perovskite BaTiO₃ with 6 Ba replaced by Sr and 6 Ti by Hf in a supercell of 8 formula units, one special quasirandom structure, stress-free, monoclinic Cc by r²SCAN+rVV10 (remark: not checked against measurements) => fraction of O character at the top of the valence band 0.97, fraction of Ti character at the bottom of the conduction band 0.76, fraction of Hf character at the bottom of the conduction band 0.12, fraction of O character at the bottom of the conduction band 0.09
rock-salt MgO with 4 Sc for Mg and 2 Mg vacancies in 16 formula units, lowest arrangement found, stress-free, space group C2/m by r²SCAN+rVV10 (remark: not checked against measurements) => fraction of O character at the top of the valence band 0.97, fraction of Sc character at the bottom of the conduction band 0.86, fraction of O character at the bottom of the conduction band 0.12
perovskite BaZrO3 with 1 Zr for Ba and 1 Ba vacancy in 8 formula units, lowest arrangement found, stress-free, space group Pmm2 by r²SCAN+rVV10 (remark: not checked against measurements) => fraction of O character at the top of the valence band 0.99, fraction of Zr character at the bottom of the conduction band 0.87, fraction of O character at the bottom of the conduction band 0.12
8-formula-unit perovskite SrHfO₃ cell containing 1 Zn and 2 Ta in place of Hf atoms, stress-free P1̄ cell, most stable atomic arrangement found by r²SCAN+rVV10 (remark: not checked against measurements) => fraction of O character at the top of the valence band 0.71, fraction of Zn character at the top of the valence band 0.24, fraction of Ta character at the bottom of the conduction band 0.51, fraction of Hf character at the bottom of the conduction band 0.34, fraction of O character at the bottom of the conduction band 0.10
perovskite BaTiO₃ with 3 Ba replaced by La and 3 Ti by Al in a supercell of 8 formula units, stress-free monoclinic Cm structure, one SQS configuration by r²SCAN+rVV10 (remark: not checked against measurements) => fraction of O character at the top of the valence band 0.97, fraction of Ti character at the bottom of the conduction band 0.95
perovskite-type BaZrO₃ incorporating 1 Y on the Zr sublattice and 1 H in the interstices per 8 formula units, stress-free P1 structure, lowest-energy arrangement identified by r²SCAN+rVV10 (remark: not checked against measurements) => fraction of O character at the top of the valence band 0.98, fraction of Zr character at the bottom of the conduction band 0.89, fraction of Ba character at the bottom of the conduction band 0.06, fraction of O character at the bottom of the conduction band 0.05
rock-salt-structured CaO with Ca-site Ba substitution (1 in 16 f.u.), stress-free, space group Im-3m by r²SCAN+rVV10 (remark: not checked against measurements) => fraction of O character at the top of the valence band 0.89, fraction of Ba character at the top of the valence band 0.08, fraction of Ca character at the bottom of the conduction band 0.91, fraction of Ba character at the bottom of the conduction band 0.06
NaTaO₃ perovskite, epitaxial (001) film, +2% in-plane biaxial strain, P1 symmetry by r²SCAN+rVV10 (remark: not checked against measurements) => fraction of O character at the top of the valence band 0.99, fraction of Ta character at the bottom of the conduction band 0.96
perovskite CaTiO3 with 2 Sr for Ca and 2 Hf for Ti in 8 formula units, one quasi-random cell, stress-free, space group Cc by r²SCAN+rVV10 (remark: not checked against measurements) => fraction of O character at the top of the valence band 0.95, fraction of Ti character at the bottom of the conduction band 0.86, fraction of O character at the bottom of the conduction band 0.06, fraction of Hf character at the bottom of the conduction band 0.05
8-formula-unit perovskite BaZrO₃ cell containing 1 Mg and 1 W in place of Zr atoms, stress-free C2/m cell, most stable atomic arrangement found by r²SCAN+rVV10 (remark: not checked against measurements; its symmetry isn't settled) => fraction of O character at the top of the valence band 0.98, fraction of W character at the bottom of the conduction band 0.58, fraction of Zr character at the bottom of the conduction band 0.23, fraction of O character at the bottom of the conduction band 0.17
defective SrZrO₃ in the perovskite structure with 1 Sr vacancy and 2 Zr-site Ta per 8 f.u., stress-free P1 structure, lowest-energy arrangement identified by r²SCAN+rVV10 (remark: not checked against measurements) => fraction of O character at the top of the valence band 0.97, fraction of Zr character at the bottom of the conduction band 0.50, fraction of Ta character at the bottom of the conduction band 0.36, fraction of O character at the bottom of the conduction band 0.07, fraction of Sr character at the bottom of the conduction band 0.07
defective SrZrO₃ in the perovskite structure with 1 O vacancy and 2 Zr-site Ga per 8 f.u., lowest-energy ordering among those sampled, stress-free cell, SG Amm2 by r²SCAN+rVV10 (remark: not checked against measurements) => fraction of O character at the top of the valence band 0.97
rutile TiO2 with 1 In for Ti and 1 V for Ti in 16 formula units, lowest arrangement found, stress-free, space group Cm by r²SCAN+rVV10 (remark: not checked against measurements) => fraction of O character at the top of the valence band 0.97, fraction of V character at the bottom of the conduction band 0.59, fraction of Ti character at the bottom of the conduction band 0.24, fraction of O character at the bottom of the conduction band 0.17
defective CaTiO₃ in the perovskite structure with 1 O vacancy and 1 Ti-site Zn per 8 f.u., stress-free P1 structure, lowest-energy arrangement identified by r²SCAN+rVV10 (remark: not checked against measurements) => fraction of O character at the top of the valence band 0.72, fraction of Zn character at the top of the valence band 0.23, fraction of Ti character at the bottom of the conduction band 0.95